First-principles data

Q: What does r²SCAN+rVV10 give for a P6$_{3}$/mmc V$_{2}$AlC(0001)/P6$_{3}$/mcm Ti$_{5}$Si$_{3}$(0001) stack?
A: The work of separation is 5.04 J/m², the shortest distance across is 2.48 Å and the contact potential is 0.598 eV.

Task: estimate the r²SCAN+rVV10 result for the Cu(111)/Ti-ended CaTiO$_{3}$(010) interface.
Answer: spacing 1.93 Å

Q: What does r²SCAN+rVV10 give for a P6$_{3}$/mmc Lu(0001)/P6$_{3}$/mmc WS$_{2}$(0001) stack (remark: this method failed a lab check: work of separation)?
A: The work of separation is 1.53 J/m².

Q: What does r²SCAN+rVV10 give for a P6/mmm TaB$_{2}$(10-11)/Pnma BeAl$_{2}$O$_{4}$(010) stack (remark: this method failed a lab check: work of separation)?
A: The work of separation is 1.04 J/m².

Q: What does r²SCAN+rVV10 give for a R-3m RbTbSe$_{2}$(10-11)/Fd-3m Si(100) stack?
A: The work of separation is 0.901 J/m², the shortest distance across is 2.30 Å and the interface dipole is -1.87 eV.

Task: estimate the HSE06+SOC result for the GaAs$_{1-x}$Sb$_{x}$ (x = 0.25)–AlAs$_{1-x}$Sb$_{x}$ (x = 0.25) heterointerface grown on GaAs(001).
Answer: electron barrier from the first layer into the second -0.0193 eV, hole barrier from the first layer into the second 0.483 eV, theoretical first layer's gap 0.941 eV and theoretical second layer's gap 1.41 eV

Q: What does r²SCAN+rVV10 give for a P4/mbm Mo$_{3}$B$_{2}$(110)/P-3m1 HfS$_{2}$(0001) stack?
A: The shortest distance across is 2.41 Å and the interface dipole is -0.269 eV.

Q: What does r²SCAN+rVV10 with HSE06 band edges give for Pnma Cr$_{3}$C(001) on Ibam Ba$_{2}$ZnAs$_{2}$(110) (remark: this method failed a lab check: a barrier's change between two metals on one substrate)?
A: The electron barrier is 0.649 eV and the hole barrier is 0.467 eV.

Q: What does DFT (r2SCAN) give for AuY in contact with HfO$_{2}$ (remark: a learned potential made the glass)?
A: The work function of the parted electrode is 2.99 eV and the unrelaxed work of separation is 2.82 J/m².

Q: What does r²SCAN+rVV10 give for a P-3m1 SiTe$_{2}$(0001)/P-3m1 PtS$_{2}$(0001) stack?
A: The shortest distance across is 3.57 Å and the interface dipole is -0.379 eV.

Task: estimate the r²SCAN+rVV10 result for a Pnma GeS(100)/P2$_{1}$/c La$_{2}$SiO$_{5}$(010) stack.
Answer: work of separation 0.644 J/m², shortest distance across 1.91 Å and interface dipole 0.543 eV

Q: What does r²SCAN+rVV10 give for a Pm-3n W(111)/P6$_{3}$mc InN(0001)A stack?
A: The shortest distance across is 1.92 Å and the interface dipole is 1.45 eV.

Task: estimate the a dielectric-dependent hybrid+SOC result for β-Al1.5In0.5O3/β-Al0.5In0.5GaO3 on β-Ga2O3(001) (remark: this method failed a lab check: barrier for holes).
Answer: hole barrier from the first layer into the second -0.472 eV

Q: What does r²SCAN+rVV10 give for a P6$_{3}$/mmc Tl(0001)/P6$_{3}$/mmc MoTe$_{2}$(0001) stack?
A: The shortest distance across is 3.70 Å and the interface dipole is -0.575 eV.

Q: What does r²SCAN+rVV10 with HSE06 band edges give for Fm-3m TiN(100) on R3c LiNbO$_{3}$(11-20) (remark: this method failed a lab check: a barrier's change between two metals on one substrate)?
A: The electron barrier is 0.779 eV and the hole barrier is 4.26 eV.

Q: What does r²SCAN+rVV10 give for a C2/c Bi$_{2}$Se$_{3}$O$_{10}$(110)/Fm-3m BaS(100) stack?
A: The work of separation is 0.467 J/m², the shortest distance across is 2.24 Å and the interface dipole is 1.16 eV.

Task: estimate the r²SCAN+rVV10 result for a Fm-3m ScSe(100)/I-42m Ag$_{2}$ZnSnS$_{4}$(001) stack.
Answer: shortest distance across 2.33 Å and interface dipole -1.78 eV

Experimentally, the interface of ZnO with Si has a valence band offset of 3.37 eV (Si's edge is the higher, film, B-doped hydrogenated microcrystalline Si on Al-doped ZnO, corrected for band bending, hard X-ray photoelectron spectroscopy).
Q: What does r²SCAN+rVV10 with HSE06 band edges give for P63mc ZnO(0001)A on Fd-3m Si(111), fit 2?
A: The valence offset (film less substrate) is -1.04 eV and the conduction offset (film less substrate) is 0.362 eV.

Q: What does HSE06+SOC give for the GaN–Al$_{x}$Ga$_{1-x}$N (x = 0.875) heterointerface grown on AlN(0001) (remark: this method failed a lab check: barrier for holes)?
A: The hole barrier from the first layer into the second is 0.822 eV.

Task: estimate the r²SCAN+rVV10 with HSE06 band edges result for P2$_{1}$/c La$_{2}$SiO$_{5}$(010)/I4/mmm Ca$_{4}$P$_{2}$O(001), fit 2.
Answer: valence offset (film less substrate) -3.73 eV and conduction offset (film less substrate) 0.477 eV

Q: What does r²SCAN+rVV10 with HSE06 band edges give for 1L-HfNBr/1L-In2Se3-oct?
A: The electron barrier from the lower sheet into the upper is 1.34 eV.

Task: estimate the r²SCAN+rVV10 result for a Fm-3m NdSb(100)/R-3 In$_{6}$WO$_{12}$(11-20) stack (remark: this method failed a lab check: work of separation).
Answer: work of separation 1.32 J/m²

Q: What does r²SCAN+rVV10 with HSE06 band edges give for I4/mmm SrO$_{2}$(001)/P-3m1 La$_{2}$O$_{2}$S(0001)?
A: The valence offset (film less substrate) is -0.529 eV and the conduction offset (film less substrate) is 0.0927 eV.

Task: estimate the r²SCAN+rVV10 result for an I4/mmm MoSi$_{2}$(001)/Cmcm HfSi$_{2}$(010) stack.
Answer: shortest distance across 2.49 Å